First-principles data

## an adlayer of C6H6 on Mo(110), 1.75 nm² cell
optB88-vdW//rev-vdW-DF2 results
remark: not checked against measurements; at best metastable in rev-vdW-DF2; a forced packing, past saturation
average chemisorption or physisorption energy per adsorbate at 3.4 per nm², negative if bound: -1.21 eV

## melt-quenched amorphous InGaZnO₄ (quench rate 3 K/ps), O atom (bonded to 1 In, 1 Ga and 2 Zn at 1.94 to 2.18 Å), quenched, defect-free, sample ID 4
LAK on r2SCAN geometries results
remark: such values missed their lab check; a learned potential made the glass
oxygen-17 quadrupolar coupling C_Q: 3.25 MHz

## Al₅Mo (space group R3̄c, #167), site-exchange disorder, degree of long-range order η = -0.01, 1 for perfect order, 0 for a random alloy
GGA-PBEsol results
remark: a cell changed shape, which a film might not allow
minimum Mo–Mo nearest-neighbor distance: 2.54 Å
smallest separation between any molybdenum atom and its nearest aluminum neighbour: 2.58 Å
minimum Al–Al nearest-neighbor distance: 2.60 Å

## Al(CH₃)F on Al-terminated γ-TiAl(110)
rev-vdW-DF2 results
d_min(Al–Ti), adsorbate Al to surface Ti: 2.68 Å
shortest adsorbate-surface Al-Al bond length: 2.77 Å
d_min(F–Al), adsorbate F to surface Al: 1.87 Å
d(Al–C) in the adsorbate: 1.97 Å
d(C–H) in the adsorbate: 1.10 Å
d(Al–F) in the adsorbate: 1.89 Å

## isolated slab with 8 metal-atom layers built from bulk ferroelectric Pca21 HfO₂ in the (011) orientation, c-axis polarization, 3 HF added to each side of the slab, in-plane cell area 37 Å²
LDA on r2SCAN+rVV10 geometries results
remark: not checked against measurements; includes the effect of the field from its faces' net charge
surface excess energy per unit area relative to the parent crystal and gaseous HF at 0 K, averaged over both sides: -0.911 J/m²
relative energy ΔE taking the bulk m-phase (P21/c) and isolated HF at 0 K as zero: -215.5 meV per cation

## (2×1)-reconstructed Si(100) surface with each dimer atom capped by one H, Si atom (in SiH3; bonded to 3 H, and to Si of the surface) of the adsorbed product of the step Si-H* + SiH3(NiPr2) → Si-SiH3* + HNiPr2, coverage 0.85 × 10¹⁴ cm⁻²
r2SCAN on r2SCAN+rVV10 geometries results
remark: the product may have lower forms
ground-state q_Bader(Si): 1.93 e
net Bader charge of the core-ionized silicon atom, core-hole charge included: 0.83 e
increase in the adsorbate's Bader electron population with the core hole (an overestimate of the charge transfer): 0.87

## dissociation of adsorbed SiH₄ into adsorbed SiH₃ and H on O-precovered Ru(0001) (7.9 O atoms per nm²), 1.02 nm² surface supercell
r2SCAN+rVV10//rev-vdW-DF2 results
remark: not checked against measurements; it may split as it lands
reaction energy at infinite separation of the adsorbed species: 0.02 eV

## low quartz (silicon(IV) oxide), phosphorus dopant on a silicon site neighboring a missing silicon atom, charge 0, spin 1/2, about C1 symmetry, nucleus: Si with 4 O at 1.60 to 1.62 Å, 3.59 Å from the atom with the most spin
PBEsol on HSE06 geometries results
Voronoi spin population of the atom: 0.000 electrons

## OH-terminated amorphous Ta₂O₅ (4.7 OH nm⁻²), reaction MoCl5 → MoCl4* + Cl* at a full inhibitor layer of (dimethylamino)trimethylsilane (bound by SiMe3(NMe2) + H* → SiC3H9* + C2H7N; 3.9 per nm²), less one molecule per cell,, 1.27 nm² slab cell, gas phase at 10 Pa
transition-state theory on rev-vdW-DF2//r2SCAN+rVV10 results
remark: not checked against measurements; a higher saddle may lie on the way; a product has no bond to the surface, and might desorb; an unconfirmed saddle; one patch of a glass that a learned potential made; the slab has a lower form; with estimated vibrations
log10 of the rate constant of the reverse reaction in s⁻¹ at 400 °C: 3.0

## 4H-carborundum, indium dopant on a silicon site, Si(h) site, total magnetization 1 μ_B (q = 0) and 0 μ_B (q = -1)
r²SCAN results
remark: such values missed their lab check
reorganisation energy λ for q = 0, starting at the q = -1 equilibrium geometry: 0.13 eV
SHR in charge state 0, from the geometry of charge state -1: 1.4
accepting-mode phonon energy ħΩ for charge state 0, along the 0/-1 configuration coordinate: 56 meV
reorganisation energy λ for q = -1, starting at the q = 0 equilibrium geometry: 0.15 eV
SHR in charge state -1, from the geometry of charge state 0: 1.6
accepting-mode phonon energy ħΩ for charge state -1, along the 0/-1 configuration coordinate: 69 meV

## Ga–O bond cleavage in Ga(OH)F(H₂O)-OGa(OH)₂(H₂O) (a cluster model of Ga₂O₃) by HF together with H₃O⁺ in aqueous solution, 3 additional explicit water molecules, 1 M pre-associated etchant, alternative to the lowest pathway found, incoming group binds to the metal first
ωB97M-V/C-PCM//B3LYP-D4 results
remark: this method missed its lab check; the metal has fewer neighbors than in many solids, so may react far more easily than its film; the metal may hold too few waters; ωB97M-V's barriers on metals are below measured ones; forms with a further bridge, which can be much lower, were left out
ΔG‡(25 °C, largest rise from reactants or any earlier minimum): 73.0 kJ/mol

## Ta_6 adsorbed on a 2D h-BN monolayer, most stable structure located, not reacted with the substrate
GGA-PBEsol results
remark: the same calculation in r2SCAN+rVV10 missed its lab check
island binding energy per atom with respect to well-separated adatoms (> 0 if bound): 4.91 eV
energy required to detach a single atom from the cluster onto the bare surface as an isolated adatom: 6.03 eV
per-atom energy with the bulk metal as zero: 3.06 eV
per-atom atomization energy of the supported cluster, to free atoms and the bare surface: 5.87 eV
fragmentation energy into adsorbed clusters of 4 and 2 atoms: 6.91 eV
fragmentation energy into adsorbed clusters of 3 and 3 atoms: 4.40 eV

## indium- and fluorine-doped TiO₂ anatase (2 In in place of titanium and 2 F in place of oxygen in 8 formula units), minimum-energy configuration among those examined, at zero applied stress
r2SCAN+rVV10 results
remark: this method missed its lab check; these methods wrongly put other TiO2 phases below rutile
energy with the rutile phase taken as zero: 64.7 meV per formula unit

## β-trisilicon tetranitride, arsenic dopant on a nitrogen site, N site, CN = 3 (Si), d_avg = 1.74 Å, M = 0 μB (q = 0), 1 μB (q = -1)
HSE06 results
remark: one charge is never the lowest (negative U)
(0/-) acceptor level above the valence band: 5.26 eV
(0/-) acceptor level below the conduction band: 0.51 eV

## loss of a C atom from CCCCC* to the Si-terminated NiSi₂(111) surface, leaving CCCC* + C*
harmonic transition-state theory on RPBE//rev-vdW-DF2 results
remark: the surface itself rearranges
base-10 logarithm of the forward reaction rate constant in s⁻¹ at 200 °C: -7.3
base-10 logarithm of the forward reaction rate constant in s⁻¹ at 300 °C: -3.9
base-10 logarithm of the forward reaction rate constant in s⁻¹ at 400 °C: -1.5
log10 kb (s⁻¹ per site, unit coverages) at 300 °C: 7.2

## gaseous In(MeCp), name: (methylcyclopentadienyl)indium
B2GP-PLYP-D3(BJ)//ωB97X-D3(BJ) results
remark: not checked against measurements
ionization energy without geometry relaxation: 8.12 eV

## 180° DW on (314̄0) in wurtzite-type ZnO, kinked IDB*, kink spacing 3½ cells, migrating by kink motion, -4% biaxial strain perpendicular to the polar axis
GGA-PBEsol results
remark: not checked against measurements
domain-wall energy: 227.6 mJ/m²
Peierls energy barrier for one-step translation of the whole domain wall: 106.6 mJ/m²
polarization difference across the domain wall: 207.0 μC cm⁻²

## the reaction SiF3I* → SiF2I* + F* on Si-terminated Mo3Si(110)
harmonic transition-state theory on rev-vdW-DF2 results
remark: this method missed its lab check on barriers; DFT didn't follow the whole path
base-10 logarithm of the forward reaction rate constant in s⁻¹ at 200 °C: 3.2
base-10 logarithm of the forward reaction rate constant in s⁻¹ at 300 °C: 4.7
base-10 logarithm of the forward reaction rate constant in s⁻¹ at 400 °C: 5.8
log10 kb (s⁻¹ per site, unit coverages) at 300 °C: -3.7
log10 of the reaction probability per gas-surface collision at 300 °C: -7.5

## amorphous phase of In-Ga-Zn-O with 3:1:2 cation stoichiometry, O atom (bonded to 2 In, 1 Ga and 1 Zn; 3.88 Å from the defect) at interstitial H (charge +1; as a hydroxyl; nearest metals In at 2.4 Å, In at 2.6 Å, In at 2.8 Å, In at 2.9 Å and In at 3.4 Å)
LAK on r2SCAN geometries results
remark: such values missed their lab check; a learned potential made the glass
oxygen-17 quadrupolar coupling C_Q: 2.42 MHz

## an isolated pair of neutral Xe and La atoms, lowest electronic state found, relative to the separate atoms
scalar-relativistic ωB97M-V results
remark: not checked against measurements
V(r = 0.35 Å): 10745.9 eV
V(r = 0.4 Å): 7419.0 eV
V(r = 0.45 Å): 5300.3 eV
V(r = 0.5 Å): 3821.8 eV
V(r = 0.6 Å): 2093.7 eV
V(r = 0.7 Å): 1276.4 eV

## two-atom system of uncharged Ar and Zr in free space, unrestricted formalism, lowest electronic state obtained
scalar-relativistic MP2 results
remark: unlike r2SCAN's
twice the total spin projection (2S_z) at 0.9 Å: 0.00
twice the total spin projection (2S_z) at 1 Å: 0.00
twice the total spin projection (2S_z) at 1.3 Å: 2
twice the total spin projection (2S_z) at 1.4 Å: 2
twice the total spin projection (2S_z) at 1.5 Å: 2
twice the total spin projection (2S_z) at 2.2 Å: 2

## gas-phase dissociative ionization e⁻ + GaCl(NMe2)2 → GaCl(NMe2) + NMe2⁺ + 2 e⁻
r2SCAN-D4//ωB97X-D3(BJ) results
remark: not checked against measurements; a ground state's spin is unsure; the ion is taken intact, though it has a lower isomer
Eth (thermochemical, 0 K): 11.43 eV